{"compound": "InRh4S8", "space_group": "F-43m", "method": "r2SCAN meta-GGA", "Vzz(In) [×10²¹ V/m²]": 0.00, "Vzz(Rh) [×10²¹ V/m²]": -3.61, "rhodium electric field gradient (EFG) asymmetry parameter": 0.00}
{"compound": "SrSn", "space_group": "Cmcm", "method": "r2SCAN meta-GGA", "Vzz(Sn) [×10²¹ V/m²]": -18.0, "tin electric field gradient (EFG) asymmetry parameter": 0.61}
{"compound": "CrRuO₄", "space_group": "Cmmm", "method": "r2SCAN+U", "Vzz(Cr) [×10²¹ V/m²]": -3.54, "chromium electric field gradient (EFG) asymmetry parameter": 0.65, "magnitude of CQ(Cr) [MHz]": 12.9, "highest ν_NQR(Cr) [MHz]": 6.87, "Vzz(Ru) [×10²¹ V/m²]": -4.94, "ruthenium electric field gradient (EFG) asymmetry parameter": 0.58}
{"compound": "Hf₃CoIrCuAl₃", "space_group": "P-6", "method": "r2SCAN meta-GGA", "Vzz(Al) [×10²¹ V/m²]": 1.65, "aluminum electric field gradient (EFG) asymmetry parameter": 0.85, "magnitude of CQ(Al) [MHz]": 5.83, "highest ν_NQR(Al) [MHz]": 1.58}
{"compound": "Pb₂Mn₃O₈", "space_group": "C2/m", "method": "r2SCAN+U+rVV10", "Vzz(Pb) [×10²¹ V/m²]": -26.0, "lead electric field gradient (EFG) asymmetry parameter": 0.19}
{"compound": "BaPtCuBi₂", "space_group": "P2₁/m", "method": "r2SCAN+rVV10", "Vzz(Ba) [×10²¹ V/m²]": 4.57, "barium electric field gradient (EFG) asymmetry parameter": 0.06, "magnitude of CQ(Ba) [MHz]": 26.1, "highest ν_NQR(Ba) [MHz]": 13.1, "Vzz(Cu) [×10²¹ V/m²]": 0.67, "copper electric field gradient (EFG) asymmetry parameter": 0.98}
{"compound": "MgNiF₆", "space_group": "R-3m", "method": "r2SCAN+U+rVV10", "Vzz(Mg) [×10²¹ V/m²]": -1.74, "magnesium electric field gradient (EFG) asymmetry parameter": 0.00, "magnitude of CQ(Mg) [MHz]": 8.35, "highest ν_NQR(Mg) [MHz]": 2.51, "Vzz(Ni) [×10²¹ V/m²]": 2.17, "nickel electric field gradient (EFG) asymmetry parameter": 0.00}
{"compound": "CsKYb₂P₂", "space_group": "P4mm", "method": "r2SCAN+rVV10", "Vzz(Cs) [×10²¹ V/m²]": -2.71, "cesium electric field gradient (EFG) asymmetry parameter": 0.00, "magnitude of CQ(Cs) [MHz]": 0.225, "highest ν_NQR(Cs) [MHz]": 0.048, "Vzz(K) [×10²¹ V/m²]": -1.08, "potassium electric field gradient (EFG) asymmetry parameter": 0.00}
{"compound": "CaScCu2Si2", "space_group": "P-3m1", "method": "r2SCAN meta-GGA", "Vzz(Ca) [×10²¹ V/m²]": -1.25, "calcium electric field gradient (EFG) asymmetry parameter": 0.00, "magnitude of CQ(Ca) [MHz]": 1.24, "highest ν_NQR(Ca) [MHz]": 0.265, "Vzz(Sc) [×10²¹ V/m²]": 1.27, "scandium electric field gradient (EFG) asymmetry parameter": 0.00}
{"compound": "YScPdAg", "space_group": "P4mm", "method": "r2SCAN meta-GGA", "Vzz(Y) [×10²¹ V/m²]": -2.98, "yttrium electric field gradient (EFG) asymmetry parameter": 0.00, "Vzz(Sc) [×10²¹ V/m²]": 1.07, "scandium electric field gradient (EFG) asymmetry parameter": 0.00, "magnitude of CQ(Sc) [MHz]": 5.68, "highest ν_NQR(Sc) [MHz]": 1.22}
{"compound": "MgVSn₄", "space_group": "I4/mcm", "method": "r2SCAN meta-GGA", "Vzz(Mg) [×10²¹ V/m²]": -1.45, "magnesium electric field gradient (EFG) asymmetry parameter": 0.00, "magnitude of CQ(Mg) [MHz]": 6.99, "highest ν_NQR(Mg) [MHz]": 2.10, "Vzz(V) [×10²¹ V/m²]": 0.59, "vanadium electric field gradient (EFG) asymmetry parameter": 0.00}
{"compound": "Sr₂ZnO₃", "space_group": "Pnma", "method": "r2SCAN meta-GGA", "Vzz(Zn) [×10²¹ V/m²]": 1.78, "zinc electric field gradient (EFG) asymmetry parameter": 0.57, "magnitude of CQ(Zn) [MHz]": 5.26, "highest ν_NQR(Zn) [MHz]": 1.49}
{"compound": "rhombohedral yttrium oxychloride", "method": "r2SCAN+rVV10", "Vzz(Y) [×10²¹ V/m²]": 1.74, "yttrium electric field gradient (EFG) asymmetry parameter": 0.00, "Vzz(O) [×10²¹ V/m²]": -1.51, "oxygen electric field gradient (EFG) asymmetry parameter": 0.00, "magnitude of CQ(O) [MHz]": 0.937, "highest ν_NQR(O) [MHz]": 0.281}
{"compound": "BaI2F8", "space_group": "I-4", "method": "r2SCAN meta-GGA", "Vzz(I) [×10²¹ V/m²]": -229, "iodine electric field gradient (EFG) asymmetry parameter": 0.01, "magnitude of CQ(I) [MHz]": 3812, "highest ν_NQR(I) [MHz]": 1144}
{"compound": "LaNiGaN", "space_group": "P4/nmm", "method": "r2SCAN meta-GGA", "Vzz(N) [×10²¹ V/m²]": 1.50, "nitrogen electric field gradient (EFG) asymmetry parameter": 0.00, "magnitude of CQ(N) [MHz]": 0.739, "highest ν_NQR(N) [MHz]": 0.555}
{"compound": "MnCl₃F₄", "space_group": "P-1", "method": "r2SCAN+rVV10", "Vzz(Mn) [×10²¹ V/m²]": 2.23, "manganese electric field gradient (EFG) asymmetry parameter": 0.48, "magnitude of CQ(Mn) [MHz]": 17.8, "highest ν_NQR(Mn) [MHz]": 5.12}
{"compound": "Sr₂CeMnO₆", "space_group": "P2₁/c", "method": "r2SCAN+U", "Vzz(Sr) [×10²¹ V/m²]": -3.99, "strontium electric field gradient (EFG) asymmetry parameter": 0.52, "magnitude of CQ(Sr) [MHz]": 29.4, "highest ν_NQR(Sr) [MHz]": 4.79, "Vzz(Mn) [×10²¹ V/m²]": -0.153, "manganese electric field gradient (EFG) asymmetry parameter": 0.77}
{"compound": "Rb₂InSnBr₅", "space_group": "Cmc2₁", "method": "r2SCAN+rVV10", "Vzz(In) [×10²¹ V/m²]": 2.46, "indium electric field gradient (EFG) asymmetry parameter": 0.89, "magnitude of CQ(In) [MHz]": 45.9, "highest ν_NQR(In) [MHz]": 7.14, "Vzz(Sn) [×10²¹ V/m²]": -3.03, "tin electric field gradient (EFG) asymmetry parameter": 0.90}
{"compound": "TiTa", "space_group": "P4/nmm", "method": "r2SCAN meta-GGA", "Vzz(Ti) [×10²¹ V/m²]": 0.41, "titanium electric field gradient (EFG) asymmetry parameter": 0.19, "magnitude of CQ(Ti) [MHz]": 2.44, "highest ν_NQR(Ti) [MHz]": 0.520, "Vzz(Ta) [×10²¹ V/m²]": -6.14, "tantalum electric field gradient (EFG) asymmetry parameter": 0.17}
{"compound": "C₅H₇Cl₂NO₂", "space_group": "P2₁/c", "method": "r2SCAN+rVV10", "Vzz(N) [×10²¹ V/m²]": -3.87, "nitrogen electric field gradient (EFG) asymmetry parameter": 0.89, "magnitude of CQ(N) [MHz]": 1.91, "highest ν_NQR(N) [MHz]": 1.86}
{"compound": "Sc2PtCu2AuAl2", "space_group": "P-4m2", "method": "r2SCAN meta-GGA", "Vzz(Sc) [×10²¹ V/m²]": -0.67, "scandium electric field gradient (EFG) asymmetry parameter": 0.84, "magnitude of CQ(Sc) [MHz]": 3.58, "highest ν_NQR(Sc) [MHz]": 0.710, "Vzz(Al) [×10²¹ V/m²]": -0.33, "aluminum electric field gradient (EFG) asymmetry parameter": 0.64}
{"compound": "Cu₂MgAlSe₄", "space_group": "I-42m", "method": "r2SCAN meta-GGA", "Vzz(Se) [×10²¹ V/m²]": -9.46, "selenium electric field gradient (EFG) asymmetry parameter": 0.59}
{"compound": "Cs₄K₂BiP", "space_group": "P-6m2", "method": "r2SCAN+rVV10", "Vzz(Bi) [×10²¹ V/m²]": 8.31, "bismuth electric field gradient (EFG) asymmetry parameter": 0.00, "magnitude of CQ(Bi) [MHz]": 84.8, "highest ν_NQR(Bi) [MHz]": 14.1, "Vzz(P) [×10²¹ V/m²]": -0.97, "phosphorus electric field gradient (EFG) asymmetry parameter": 0.00}
{"compound": "MnRh₄Zn₂Ge", "space_group": "P4/mmm", "method": "r2SCAN meta-GGA", "Vzz(Mn) [×10²¹ V/m²]": -0.23, "manganese electric field gradient (EFG) asymmetry parameter": 0.03, "magnitude of CQ(Mn) [MHz]": 1.87, "highest ν_NQR(Mn) [MHz]": 0.560, "Vzz(Rh) [×10²¹ V/m²]": 2.23, "rhodium electric field gradient (EFG) asymmetry parameter": 0.61}
{"compound": "RbLi₂(NH₂)₃", "space_group": "Cmcm", "method": "r2SCAN+rVV10", "Vzz(Rb) [×10²¹ V/m²]": -0.50, "rubidium electric field gradient (EFG) asymmetry parameter": 0.23, "magnitude of CQ(Rb) [MHz]": 1.61, "highest ν_NQR(Rb) [MHz]": 0.813, "Vzz(Li) [×10²¹ V/m²]": 0.22, "lithium electric field gradient (EFG) asymmetry parameter": 0.41}
{"compound": "Sc₄Bi₂SbSe", "space_group": "P2/m", "method": "r2SCAN+rVV10", "Vzz(Sb) [×10²¹ V/m²]": 0.58, "antimony electric field gradient (EFG) asymmetry parameter": 0.64, "magnitude of CQ(Sb) [MHz]": 7.62, "highest ν_NQR(Sb) [MHz]": 2.14, "Vzz(Se) [×10²¹ V/m²]": 2.06, "selenium electric field gradient (EFG) asymmetry parameter": 0.38}
{"compound": "BaCuP₂", "space_group": "Cmcm", "method": "r2SCAN meta-GGA", "Vzz(Ba) [×10²¹ V/m²]": -1.74, "barium electric field gradient (EFG) asymmetry parameter": 0.15, "magnitude of CQ(Ba) [MHz]": 9.94, "highest ν_NQR(Ba) [MHz]": 4.99, "Vzz(Cu) [×10²¹ V/m²]": 1.60, "copper electric field gradient (EFG) asymmetry parameter": 0.51}
{"compound": "VCu₃Au₁₂", "space_group": "P4/mmm", "method": "r2SCAN meta-GGA", "Vzz(V) [×10²¹ V/m²]": 2.28, "vanadium electric field gradient (EFG) asymmetry parameter": 0.00, "magnitude of CQ(V) [MHz]": 2.87, "highest ν_NQR(V) [MHz]": 0.615}
{"compound": "CaPt₅Ge₂", "space_group": "Immm", "method": "r2SCAN meta-GGA", "Vzz(Ca) [×10²¹ V/m²]": 1.97, "calcium electric field gradient (EFG) asymmetry parameter": 0.16, "magnitude of CQ(Ca) [MHz]": 1.94, "highest ν_NQR(Ca) [MHz]": 0.415, "Vzz(Ge) [×10²¹ V/m²]": 9.86, "germanium electric field gradient (EFG) asymmetry parameter": 0.41}
{"compound": "SrPd₄Zn₂Al", "space_group": "R-3m", "method": "r2SCAN meta-GGA", "Vzz(Sr) [×10²¹ V/m²]": -8.31, "strontium electric field gradient (EFG) asymmetry parameter": 0.00, "magnitude of CQ(Sr) [MHz]": 61.3, "highest ν_NQR(Sr) [MHz]": 10.2, "Vzz(Zn) [×10²¹ V/m²]": 4.13, "zinc electric field gradient (EFG) asymmetry parameter": 0.00}
{"compound": "AgGa₂Te₄", "space_group": "P-42m", "method": "r2SCAN+rVV10", "Vzz(Te) [×10²¹ V/m²]": 16.6, "tellurium electric field gradient (EFG) asymmetry parameter": 0.80}
{"compound": "SrYRh₂", "space_group": "P4/mmm", "method": "r2SCAN meta-GGA", "Vzz(Sr) [×10²¹ V/m²]": -4.10, "strontium electric field gradient (EFG) asymmetry parameter": 0.00, "magnitude of CQ(Sr) [MHz]": 30.2, "highest ν_NQR(Sr) [MHz]": 5.04, "Vzz(Y) [×10²¹ V/m²]": 2.36, "yttrium electric field gradient (EFG) asymmetry parameter": 0.00}